the reaction BN* → B* + N* on Ni/Si-terminated NiSi(111); harmonic transition-state theory on optB88-vdW//rev-vdW-DF2 (remark: the same calculation in rev-vdW-DF2 missed its lab check on barriers; the barrier may be far too high, as the path may not begin at the reactant's lowest pose); log10 of the forward rate constant in s⁻¹ (200 °C): -3.6; log10 of the forward rate constant in s⁻¹ (300 °C): -0.6; log10 of the forward rate constant in s⁻¹ (400 °C): 1.5
CH₃NH₂* → CH₃* + NH₂* on Ru(101̄5); harmonic transition-state theory on RPBE//rev-vdW-DF2; log10 of the forward rate constant in s⁻¹ (200 °C): -5.7; log10 of the forward rate constant in s⁻¹ (300 °C): -2.4; log10 of the forward rate constant in s⁻¹ (400 °C): -0.1; log10 of the backward rate constant in s⁻¹ (300 °C, per site at unit coverages): -11.1; log10 of the reaction probability per collision from the gas (300 °C): -11.7
Al(CH₃)Cl₂* → AlCl₂* + CH₃* on Rh(111); harmonic transition-state theory on RPBE//rev-vdW-DF2; log10 of the forward rate constant in s⁻¹ (200 °C): 10.6; log10 of the forward rate constant in s⁻¹ (300 °C): 10.8; log10 of the forward rate constant in s⁻¹ (400 °C): 10.9; log10 of the backward rate constant in s⁻¹ (300 °C, per site at unit coverages): 10.8; log10 of the reaction probability per collision from the gas (300 °C): -0.1
loss of one H atom from adsorbed CH₂NCH to the surface, forming CH₂NC* and H*, on Si-terminated NiSi₂(111); harmonic transition-state theory on optB88-vdW//rev-vdW-DF2 (remark: the same calculation in rev-vdW-DF2 missed its lab check on barriers; the surface itself rearranges); log10 of the forward rate constant in s⁻¹ (200 °C): 2.1; log10 of the forward rate constant in s⁻¹ (300 °C): 4.2; log10 of the forward rate constant in s⁻¹ (400 °C): 5.8
the reaction W(CH3)Br* → WBr* + CH3* on W(110); harmonic transition-state theory on r2SCAN+rVV10//rev-vdW-DF2 (remark: the same calculation in rev-vdW-DF2 missed its lab check on barriers); log10 of the forward rate constant in s⁻¹ (200 °C): 2.6; log10 of the forward rate constant in s⁻¹ (300 °C): 4.4; log10 of the forward rate constant in s⁻¹ (400 °C): 5.7; log10 of the backward rate constant in s⁻¹ (300 °C, per site at unit coverages): 4.9
conversion of adsorbed Ni(acac)2 and adsorbed O to adsorbed Ni(CH₃C(O)CHC(CH₂)O)(acac) and adsorbed OH on Ni(111), acac: acetylacetonate; harmonic transition-state theory on rev-vdW-DF2 (remark: this method missed its lab check on barriers; the barrier may be too low, as DFT didn't follow the whole path); log10 of the forward rate constant in s⁻¹ (200 °C, per site at unit coverages): 5.6; log10 of the forward rate constant in s⁻¹ (300 °C, per site at unit coverages): 7.0; log10 of the forward rate constant in s⁻¹ (400 °C, per site at unit coverages): 8.0; log10 of the backward rate constant in s⁻¹ (300 °C, per site at unit coverages): 5.3
loss of one H atom from adsorbed CH₂CHC to the surface, forming CHCHC* and H*, on Al-terminated Al₃Ti(110); harmonic transition-state theory on optB88-vdW//rev-vdW-DF2 (remark: the same calculation in rev-vdW-DF2 missed its lab check on barriers); log10 of the forward rate constant in s⁻¹ (200 °C): 0.6; log10 of the forward rate constant in s⁻¹ (300 °C): 2.9; log10 of the forward rate constant in s⁻¹ (400 °C): 4.5; log10 of the backward rate constant in s⁻¹ (300 °C, per site at unit coverages): 4.0
loss of one H atom from adsorbed C₂H₂ to the surface, forming CHC* and H*, on Si-terminated NbSi₂(101̄2); harmonic transition-state theory on RPBE//rev-vdW-DF2; log10 of the forward rate constant in s⁻¹ (200 °C): 3.0; log10 of the forward rate constant in s⁻¹ (300 °C): 4.8; log10 of the forward rate constant in s⁻¹ (400 °C): 6.0; log10 of the backward rate constant in s⁻¹ (300 °C, per site at unit coverages): 4.2; log10 of the reaction probability per collision from the gas (300 °C): 0.0
the reaction Al(C2H5)Br2* → Al(C2H5)Br* + Br* on Al/Sc-terminated Al3Sc(111); harmonic transition-state theory on RPBE//rev-vdW-DF2; log10 of the forward rate constant in s⁻¹ (200 °C): 11.5; log10 of the forward rate constant in s⁻¹ (300 °C): 11.7; log10 of the forward rate constant in s⁻¹ (400 °C): 11.8; log10 of the backward rate constant in s⁻¹ (300 °C, per site at unit coverages): 9.5; log10 of the reaction probability per collision from the gas (300 °C): 0.0
decomposition of surface-bound Mo(OH) to Mo* and OH* on Si-terminated Mo₅Si₃ (110); harmonic transition-state theory on r2SCAN+rVV10//rev-vdW-DF2 (remark: the same calculation in rev-vdW-DF2 missed its lab check on barriers; an earlier saddle may be higher); log10 of the forward rate constant in s⁻¹ (200 °C): 2.3; log10 of the forward rate constant in s⁻¹ (300 °C): 4.0; log10 of the forward rate constant in s⁻¹ (400 °C): 5.3; log10 of the backward rate constant in s⁻¹ (300 °C, per site at unit coverages): 11.3
the reaction Mo(NH)(OH)Cl2* → Mo(NH)(OH)Cl* + Cl* on Mo/N-terminated β-Mo2N(001); harmonic transition-state theory on RPBE//rev-vdW-DF2 (remark: the program warned about an electronic state); log10 of the forward rate constant in s⁻¹ (200 °C): 5.4; log10 of the forward rate constant in s⁻¹ (300 °C): 6.8; log10 of the forward rate constant in s⁻¹ (400 °C): 7.7; log10 of the backward rate constant in s⁻¹ (300 °C, per site at unit coverages): 7.7
SiH₂CH₃* → CH₃* + SiH₂* on Co/Si-terminated CoSi₂(110); harmonic transition-state theory on RPBE//rev-vdW-DF2; log10 of the forward rate constant in s⁻¹ (200 °C): -1.5; log10 of the forward rate constant in s⁻¹ (300 °C): 0.9; log10 of the forward rate constant in s⁻¹ (400 °C): 2.7; log10 of the backward rate constant in s⁻¹ (300 °C, per site at unit coverages): 4.7
the reaction CH3C(C)NCCH* → CH3C(C)NC* + CH* on Co/Si-terminated CoSi(100); harmonic transition-state theory on RPBE//rev-vdW-DF2; log10 of the forward rate constant in s⁻¹ (200 °C): -1.2; log10 of the forward rate constant in s⁻¹ (300 °C): 1.4; log10 of the forward rate constant in s⁻¹ (400 °C): 3.2; log10 of the backward rate constant in s⁻¹ (300 °C, per site at unit coverages): 2.8
reaction Al(CH3)(Cp)* → Al(Cp)* + CH3* on Al-terminated RuAl(100); harmonic transition-state theory on r2SCAN+rVV10//rev-vdW-DF2 (remark: the same calculation in rev-vdW-DF2 missed its lab check on barriers; the saddle has no imaginary mode on a rigid slab); log10 of the forward rate constant in s⁻¹ (200 °C): 6.9; log10 of the forward rate constant in s⁻¹ (300 °C): 8.0; log10 of the forward rate constant in s⁻¹ (400 °C): 8.8; log10 of the backward rate constant in s⁻¹ (300 °C, per site at unit coverages): 12.3
reaction of adsorbed Al(CH₃CH(CH₂)CH₃) with adsorbed H to form adsorbed Al and adsorbed CH₃CH(CH₃)CH₃ on the Al/Ni-terminated NiAl(110) surface; harmonic transition-state theory on r2SCAN+rVV10//rev-vdW-DF2 (remark: the same calculation in rev-vdW-DF2 missed its lab check on barriers); log10 of the forward rate constant in s⁻¹ (200 °C, per site at unit coverages): -7.0; log10 of the forward rate constant in s⁻¹ (300 °C, per site at unit coverages): -3.5; log10 of the forward rate constant in s⁻¹ (400 °C, per site at unit coverages): -1.0; log10 of the backward rate constant in s⁻¹ (300 °C, per site at unit coverages): 3.7
the reaction CH3CH2CH3* → CH3CH2CH2* + H* on Si-terminated C49-TiSi2(021) (axes a < c < b); harmonic transition-state theory on r2SCAN+rVV10//rev-vdW-DF2 (remark: the same calculation in rev-vdW-DF2 missed its lab check on barriers); log10 of the forward rate constant in s⁻¹ (200 °C): -2.5; log10 of the forward rate constant in s⁻¹ (300 °C): 0.0; log10 of the forward rate constant in s⁻¹ (400 °C): 1.8; log10 of the backward rate constant in s⁻¹ (300 °C, per site at unit coverages): -5.4; log10 of the reaction probability per collision from the gas (300 °C): -12.7
the reaction SiH2Cl* → SiH2* + Cl* on Si-terminated HfSi(210) (axes b < c < a); harmonic transition-state theory on optB88-vdW//rev-vdW-DF2 (remark: the same calculation in rev-vdW-DF2 missed its lab check on barriers); log10 of the forward rate constant in s⁻¹ (200 °C): 12.6; log10 of the forward rate constant in s⁻¹ (300 °C): 12.6; log10 of the forward rate constant in s⁻¹ (400 °C): 12.7; log10 of the backward rate constant in s⁻¹ (300 °C, per site at unit coverages): 8.5
the reaction MoO2F* → MoO2* + F* on Mo(110); harmonic transition-state theory on r2SCAN+rVV10//rev-vdW-DF2 (remark: the same calculation in rev-vdW-DF2 missed its lab check on barriers); log10 of the forward rate constant in s⁻¹ (200 °C): 5.2; log10 of the forward rate constant in s⁻¹ (300 °C): 6.4; log10 of the forward rate constant in s⁻¹ (400 °C): 7.2; log10 of the backward rate constant in s⁻¹ (300 °C, per site at unit coverages): 7.1
the reaction CH3CHCH* → CH3CCH* + H* on Hf/N-terminated HfN(100); harmonic transition-state theory on rev-vdW-DF2 (remark: this method missed its lab check on barriers; the program warned about an electronic state); log10 of the forward rate constant in s⁻¹ (200 °C): 3.0; log10 of the forward rate constant in s⁻¹ (300 °C): 4.6; log10 of the forward rate constant in s⁻¹ (400 °C): 5.8; log10 of the backward rate constant in s⁻¹ (300 °C, per site at unit coverages): 6.6
reaction tmm* → CH2C(CH)CH2* + H* on Si-terminated tetragonal MoSi2(112), tmm: trimethylenemethane; harmonic transition-state theory on optB88-vdW//rev-vdW-DF2 (remark: the same calculation in rev-vdW-DF2 missed its lab check on barriers); log10 of the forward rate constant in s⁻¹ (200 °C): 0.1; log10 of the forward rate constant in s⁻¹ (300 °C): 2.3; log10 of the forward rate constant in s⁻¹ (400 °C): 3.9; log10 of the backward rate constant in s⁻¹ (300 °C, per site at unit coverages): 3.4
conversion of adsorbed AlH₃ and adsorbed CuCl into adsorbed AlH₃Cl and adsorbed Cu on Al-terminated θ-CuAl₂(001); harmonic transition-state theory on RPBE//rev-vdW-DF2 (remark: the saddle is only one stage's, and another may be higher; DFT didn't follow the whole path); log10 of the forward rate constant in s⁻¹ (200 °C, per site at unit coverages): 8.0; log10 of the forward rate constant in s⁻¹ (300 °C, per site at unit coverages): 8.9; log10 of the forward rate constant in s⁻¹ (400 °C, per site at unit coverages): 9.6
reaction Ta((CH3)3CN)(N(CH3)2)2N* → Ta((CH3)3CN)(N(CH3)2)N* + N(CH3)2* on N-terminated ε-TaN(10-11); harmonic transition-state theory on optB88-vdW//rev-vdW-DF2 (remark: the same calculation in rev-vdW-DF2 missed its lab check on barriers); log10 of the forward rate constant in s⁻¹ (200 °C): 6.8; log10 of the forward rate constant in s⁻¹ (300 °C): 7.6; log10 of the forward rate constant in s⁻¹ (400 °C): 8.1; log10 of the backward rate constant in s⁻¹ (300 °C, per site at unit coverages): 0.4
Al(Me-amd)Cl* → AlCl* + Me-amd* on the Al/Rh-terminated RhAl(110) surface, Me-amd: N,N'-dimethylacetamidinate; harmonic transition-state theory on optB88-vdW//rev-vdW-DF2 (remark: the same calculation in rev-vdW-DF2 missed its lab check on barriers); log10 of the forward rate constant in s⁻¹ (200 °C): 7.8; log10 of the forward rate constant in s⁻¹ (300 °C): 8.5; log10 of the forward rate constant in s⁻¹ (400 °C): 8.9; log10 of the backward rate constant in s⁻¹ (300 °C, per site at unit coverages): 11.7
decomposition AlH₃F* → AlH₃* + F* over Al-terminated γ-TiAl(110); harmonic transition-state theory on RPBE//rev-vdW-DF2 (remark: a bond is so stretched that an adsorbate may be little more than its pieces; the barrier may be far too high, as the path may not begin at the reactant's lowest pose); log10 of the forward rate constant in s⁻¹ (200 °C): 3.8; log10 of the forward rate constant in s⁻¹ (300 °C): 5.4; log10 of the forward rate constant in s⁻¹ (400 °C): 6.5